Simulation summary

formula	symmetry	system	functional	remark	result
gas-phase silylation SiH2Cl2 + SiH2Cl2 → SiH2ClSiHCl2 + HCl	-	-	ωB97X-D3(BJ)	-	Si-Cl distance (reacting bond in the reactant) 2.04 Å; Si-Cl Mayer bond order (reacting bond in the reactant) 1.18; H-Si distance (reacting bond in the reactant) 1.47 Å; H-Si Mayer bond order (reacting bond in the reactant) 0.94; Hirshfeld charge on the Si in the reactant 0.35 e
clean amorphous Al2O3 surface	-	ligand transfer O* + CCl4 → O-CCl3* + Cl*, which hands Cl to a top Al atom (originally bonded to 3 O), 1.11 nm² supercell	transition-state theory on RPBE//r2SCAN+rVV10	not checked against measurements; one patch of a glass that a learned potential made	common logarithm of the reaction frequency per free site in s⁻¹ at 150 °C, gas supplied at 1 Torr -6.6; common logarithm of the reaction frequency per free site in s⁻¹ at 250 °C, gas supplied at 1 Torr -4.9; common logarithm of the reaction frequency per free site in s⁻¹ at 350 °C, gas supplied at 1 Torr -3.8
the reaction CH3C(CH3)O* + O* → CH3C(CH2)O* + OH* on Ru(0001)	-	-	RPBE//rev-vdW-DF2	not checked against measurements	ΔrE for separately adsorbed species 0.18 eV
180° DW on (100) in o-HfO2 (Pca21)	-	tetragonal pattern retained, half-cell shift of the polar layers, εa = -1.5% and εb = 0% normal to the polar axis	HSE06 on r2SCAN+rVV10 geometries	not checked against measurements	theoretical band-gap energy (of a single domain, on the supercell's k-mesh) 6.11 eV; theoretical band-gap energy (with the walls, on the supercell's k-mesh) 6.02 eV; VBM energy measured from the VBM of a single domain 0.06 eV; ΔEc relative to a single domain -0.03 eV
OH-terminated amorphous SiO2 (4.1 OH nm⁻²)	-	band of the O-H stretch of weakly hydrogen-bonded OH bonded to Si (one mode per cell) at the reacting site after the step O-H* + SiCl4 → O-SiCl3* + HCl, 1.5 nm² surface cell	rev-vdW-DF2	such values missed their lab check in r2SCAN+rVV10; one small patch, and a learned potential made the glass; the product may have lower forms	ν̃_harm 3558 cm^-1
am-InGaZnO4	-	O atom (bonded to 1 In, 1 Ga and 1 Zn; to 1 In, 1 Ga and 2 Zn without the defect; 2.31 Å from the defect) at interstitial H (charge -1; as a hydroxyl; nearest metals In at 2.5 Å, In at 2.5 Å, In at 2.6 Å, Zn at 2.9 Å and Ga at 3.1 Å)	r2SCAN meta-GGA	not checked against measurements; a learned potential made the glass; metals trap two of the electrons, and in HSE06 such forms are almost never as stable as charge +1; includes a lasting rearrangement of the glass; without the cell's charged background, about 0.2 eV higher per unit of positive charge; with the core hole its sign may differ	O 1s XPS binding energy shift (initial-state approximation) referenced to the mean of all O sites in the defect-free film -0.11 eV; ΔEB(O 1s, initial state) with respect to the same site in the defect-free cell -0.29 eV
elementary step Al(C2H5)2Cl* + * → Al(C2H5)2* + Cl* on θ-CuAl2(001) with Al termination	-	-	rev-vdW-DF2	this method missed its lab check; the top lies below the separated reactants or products	Ea from the adsorbed reactant 0.29 eV; apparent activation energy relative to the gas-phase reactant -1.21 eV
B1 MgO	-	(001)-oriented film, in-plane lattice constants fixed to those of NbN, space group I4/mmm	DFT (PBEsol)	not checked against measurements	strain energy relative to the unstrained cell 54.3 meV per formula unit; average in-plane stress (tensile positive) 10.4 GPa; epitaxial strain (biaxial, positive if tensile) 4.06 %
amorphous In-Zn oxide (In:Zn = 1:3)	-	O atom (bonded to 1 In and 3 Zn; 3.23 Å from the defect) at interstitial H (charge -1; as H on metal; nearest metals Zn at 1.7 Å, Zn at 1.7 Å, Zn at 2.9 Å, In at 2.9 Å and Zn at 3.1 Å)	r2SCAN meta-GGA	such values missed their lab check; a learned potential made the glass; usually not the lowest form at this charge	C_Q (e²qQ/h) of ¹⁷O 4.50 MHz; quadrupolar asymmetry 0.55
amorphous In-Ga oxide (In:Ga = 1:1)	-	In atom (neighbours O at 2.08, 2.16, 2.21, 2.21, 2.26 and 2.32 Å; nearest metal Ga at 3.14 Å; 4.16 Å from the defect) at an O vacancy (charge +1; the missing O was bonded to 2 In and 1 Ga; nearest metals In at 2.1 Å, In at 2.3 Å, Ga at 3.3 Å, In at 3.4 Å and In at 3.6 Å)	HSE06 on r2SCAN geometries	not checked against measurements; a learned potential made the glass; it may ionize in a larger cell; this method's Ga and In couplings were 30 to 70% too small in two measured radicals; the isotropic part lacks core polarization; this form is never the stable one in HSE06	isotropic part of the ¹¹⁵In hyperfine tensor 156 MHz; ¹¹⁵In A-tensor principal value (smallest by absolute value) 154 MHz; ¹¹⁵In HFCC (intermediate-magnitude principal component) 155 MHz; principal hyperfine parameter Aii of ¹¹⁵In (largest in magnitude) 159 MHz
adsorbed HfBr4 on β-Si3N4(0001) terminated with 6.0 F plus 6.0 NH per nm²	-	non-dissociative adsorption, θ = 0.67 nm⁻²	r2SCAN+rVV10	not checked against measurements	Ead (negative values indicate attraction to the surface) -0.64 eV
SiF3CH3/PtSi(011), Si-terminated, axes b < a < c	-	-	rev-vdW-DF2	-	intra-adsorbate C–H bond length 1.10 Å; intra-adsorbate C–Si bond length 1.83 Å; intra-adsorbate Si–F bond length 1.59 Å
perovskite SrTiO3 with 1 Hf for Ti in 4 formula units	-	(001) film at -1% biaxial strain, space group P1, pseudocubic axes a ≤ b, single domain at 0 K and fixed strain	DFT-LDA	the same calculation in r2SCAN+rVV10 missed its lab check; functionals give different space groups; for one orientation of the dopants; the cell is polar, so this may be a frozen ferroelectric's response; omits the quantum motion that keeps real SrTiO3 non-polar	out-of-plane εr between E = −1 and +1 MV/cm 52.3; out-of-plane ΔP at 1 MV/cm (stiffer polarity) 3.80 μC/cm2; ESD (1 MV/cm, field normal to film, stiffer sense) 1.85 J/cm³
TaSi2	No. 180	point defect Ta_Si	RPBE + defect scattering theory	not checked against measurements	isotropic average of the dilute-limit defect resistivity per at.% 54.5 μΩ cm per at.%
polar orthorhombic (Pca21) Hf0.5Zr0.5O2	-	Hf16Zr16O64 SQS supercell, one configuration, matched to the polar phase's (111) plane at +3% biaxial strain, own lowest-energy orientation	r2SCAN+rVV10	not checked against measurements	ΔE relative to the polar Pca2_1 film 0.0 meV per formula unit
Si-terminated NbSi2(10-12) with an adlayer of CHC	-	supercell area of 1.53 nm²	r2SCAN+rVV10//rev-vdW-DF2	not checked against measurements; the surface itself rearranges; lies above a mixture of thinner and denser layers in rev-vdW-DF2	mean formation energy per adsorbate at 9.8 per nm², against CH4(g) and H2(g) 3.54 eV
bare Mo(110)	-	Mo(CO)6 adsorbed on a full inhibitor layer of 1,3-dimethylimidazol-2-ylidene (bound by IMe → C5H7N2* + ½ H2; 2.6 per nm²), less one molecule per cell,, 1.54 nm² cell	r2SCAN+rVV10	not checked against measurements	adsorption energy of the intact molecule, negative when bound -0.62 eV
aqueous [Hf(HPO4)(H2PO4)(OH)(H2O)3]	-	pentagonal bipyramidal, singlet, ligand bound by 3 phosphoryl O, protonated at phosphoryl O ×3; ligand, in any protonation state: phosphate	ωB97M-V/SMD//B3LYP-D4 with no outer waters	-	intrinsic atomic orbital (IAO) charge of the Hf atom 1.69 e; H2PO4 ligand group charge from intrinsic atomic orbital analysis -0.61 e; HPO4 ligand group charge from intrinsic atomic orbital analysis -1.36 e; mean IAO partial charge on the H₂O ligands 0.22 e; partial charge on the hydroxide ligand from intrinsic atomic orbital analysis -0.38 e; maximum hydrogen IAO charge 0.447 e
Si(111) with one H on each top Si atom	-	etch step (*Si)GeH(OH)2 → *SiH + Ge(OH)2(g) (Ge(OH)2 leaving), 1.15 nm² supercell	HSE06-D3(BJ)//r2SCAN+rVV10	r2SCAN+rVV10 missed its lab check on desorption	reaction energy to the separated products 0.89 eV; desorption energy of the gaseous reaction product 0.32 eV
process e⁻ + FeO(OH)2 → FeO(OH) + OH⁻ (dissociative attachment, gas phase)	-	-	CCSD(T)//ωB97X-D3(BJ)	not checked against measurements; some of this molecule's thresholds have a large triples correction; a ground state's spin is unsure	thermodynamic threshold energy at 0 K 1.17 eV
wurtzite GaN with Mg on 16.7% of the cation sites and Ta on 8.33% of the cation sites	-	stress-free, one quasi-random Ga36Mg8Ta4N48 cell, single domain	HSE06 hybrid DFT	the same calculation in r2SCAN+rVV10 missed its lab check	piezoelectric coefficient d33 4.5 pm/V; piezoelectric coefficient d31 -1.9 pm/V; piezoelectric coefficient d15 -2.9 pm/V; thin-film piezoelectric coefficient d33,f along c, substrate-clamped 3.26 pm/V
a free-standing (100) film of 7 cation layers cut from anatase (I41/amd) TiO2	-	bare	r2SCAN on r2SCAN+rVV10 geometries	not checked against measurements; these methods wrongly put other TiO2 phases below rutile	energy difference ΔE relative to the bulk tetragonal rutile (P42/mnm) phase 219.5 meV per cation; bulk energy difference ΔE (parent crystal minus P42/mnm rutile) -42.5 meV per cation
gas-phase reaction CH3NC(CH3)NCO → CH3C(N)NCO + CH3	-	-	PBE0-D3(BJ)	not checked against measurements	ΔH_rxn at 298 K 329.8 kJ mol⁻¹; entropy change of the reaction at 298 K and 1 bar 167 J/(mol K)
amorphous In-Zn oxide (In:Zn = 1:1)	-	interstitial H (charge 0; as H on metal; nearest metals Zn at 1.6 Å, Zn at 1.9 Å, In at 2.4 Å, Zn at 3.1 Å and Zn at 3.2 Å)	LAK on r2SCAN geometries	not checked against measurements; a learned potential made the glass; the structure isn't a minimum in HSE06; this form is never the stable one in HSE06	standard deviation of the complete electron paramagnetic resonance line shape from hyperfine coupling to indium, gallium and hydrogen nuclei 13.8 mT; standard deviation of the full EPR spectrum due to In, Ga and H hyperfine splittings excluding the largest-contributing nucleus 11.3 mT; spin participation ratio (as a fraction of a cell of about 160 atoms) 0.081